Computed values

We ran r2SCAN on Ti3VRh4 (I4/mmm) (remark: doubtful) and found that its second-order elastic constant C44 is 76.41 GPa, its ν_VRH is 0.351, its longitudinal acoustic velocity (polycrystalline average) is 5.838 km/s, its v_t (polycrystal) is 2.800 km/s and its Debye temperature from elastic constants is 384.2 K.
We ran PET-OMat-S (machine-learned potential) on tetragonal Ca2YFe3O8 (#123) and found that its second-order elastic constant C44 is 19.95 GPa, its ν_VRH is 0.348, its longitudinal acoustic velocity (polycrystalline average) is 6.593 km/s, its v_t (polycrystal) is 3.186 km/s and its Debye temperature from elastic constants is 457.8 K.
We ran MACE-MPA-0 (machine-learned potential) on Sc3Sb2Bi (P63/mmc) and found that its second-order elastic constant C44 is 53.05 GPa, its ν_VRH is 0.256, its longitudinal acoustic velocity (polycrystalline average) is 4.273 km/s, its v_t (polycrystal) is 2.446 km/s and its Debye temperature from elastic constants is 272.3 K.
We ran PET-OMat-S (machine-learned potential) on tetragonal MgYAg2 (#123) and found that its second-order elastic constant C44 is 30.67 GPa, its ν_VRH is 0.345, its longitudinal acoustic velocity (polycrystalline average) is 3.628 km/s, its v_t (polycrystal) is 1.764 km/s and its Debye temperature from elastic constants is 212.1 K.
We ran PBEsol on Pb3ZnSTe3 (R3m) and found that its second-order elastic constant C44 is -0.12 GPa.
We ran SevenNet-0 (machine-learned potential) on Ba6Cu5O15 (R32) and found that its second-order elastic constant C44 is 4.72 GPa and its ν_VRH is 0.413.
We ran HSE06 on tetragonal MnCo2Ga3 (#123) (remark: doubtful) and found that its second-order elastic constant C44 is 75.55 GPa, its ν_VRH is 0.264, its longitudinal acoustic velocity (polycrystalline average) is 4.978 km/s, its v_t (polycrystal) is 2.818 km/s and its Debye temperature from elastic constants is 393.4 K.
When tetragonal Ti2CoCu (#139) is calculated with r2SCAN (remark: doubtful), the second-order elastic constant C44 is 87.61 GPa, the ν_VRH is 0.307, the longitudinal acoustic velocity (polycrystalline average) is 5.727 km/s, the v_t (polycrystal) is 3.022 km/s and the Debye temperature from elastic constants is 420.0 K.
When trigonal Ir2CoPtSi2 (#156) is calculated with PET-OMat-S (machine-learned potential), the second-order elastic constant C44 is 74.51 GPa, the ν_VRH is 0.402, the longitudinal acoustic velocity (polycrystalline average) is 4.452 km/s, the v_t (polycrystal) is 1.805 km/s and the Debye temperature from elastic constants is 255.4 K.
We ran PET-OMat-S (machine-learned potential) on hexagonal ordered ScP0.5Sb0.5 (#194) (with the lattice vectors of Sc2PBi) and found that its second-order elastic constant C44 is 53.50 GPa, its ν_VRH is 0.299, its longitudinal acoustic velocity (polycrystalline average) is 4.954 km/s, its v_t (polycrystal) is 2.654 km/s and its Debye temperature from elastic constants is 312.4 K.
We ran PET-OMAD-S (machine-learned potential) on rhombohedral TiSiC2 (#160) (R3m ordering, 38% unlike pairs) and found that its second-order elastic constant C44 is 36.18 GPa, its maximum zone-centre phonon frequency ω_max of the modelled cell is 817.4 1/cm, its energy measured from that of the R3m ordering with an unlike-pair fraction of 25% is 22.44 meV/atom, its ν_VRH is 0.326, its longitudinal acoustic velocity (polycrystalline average) is 8.775 km/s and its v_t (polycrystal) is 4.455 km/s.
We ran MACE-MPA-0 (machine-learned potential) on Ba2Au4Zn3Ga (P-4m2) and found that its second-order elastic constant C44 is 21.47 GPa, its ν_VRH is 0.356, its longitudinal acoustic velocity (polycrystalline average) is 2.783 km/s, its v_t (polycrystal) is 1.316 km/s and its Debye temperature from elastic constants is 153.8 K.
When rhombohedral Nb5W2 (#166) (with the lattice vectors of V5W2) is calculated with PET-MAD-S 1.6 (machine-learned potential), the second-order elastic constant C44 is 110.1 GPa, the ν_VRH is 0.387, the longitudinal acoustic velocity (polycrystalline average) is 6.211 km/s, the v_t (polycrystal) is 2.670 km/s and the Debye temperature from elastic constants is 370.5 K.
When tetragonal ZrNi2As2 (#139) is calculated with PET-OMat-S (machine-learned potential), the second-order elastic constant C44 is 6.59 GPa and the ν_VRH is 0.432.
We ran PET-MAD-S 1.6 (machine-learned potential) on hexagonal TaW4MoN6 (#187) and found that its second-order elastic constant C44 is 82.22 GPa, its ν_VRH is 0.328, its longitudinal acoustic velocity (polycrystalline average) is 5.651 km/s, its v_t (polycrystal) is 2.859 km/s and its Debye temperature from elastic constants is 439.6 K.
When hexagonal Ni6AlGaSi4 (#191) is calculated with PET-OMat-S (machine-learned potential), the second-order elastic constant C44 is 79.22 GPa, the ν_VRH is 0.259, the longitudinal acoustic velocity (polycrystalline average) is 6.856 km/s, the v_t (polycrystal) is 3.910 km/s and the Debye temperature from elastic constants is 547.7 K.